First-principles data

When Mg3Zn2Se2Te3 (space group R3m) is calculated with r²SCAN, the cell volume per atom is 28.9 Å3/atom.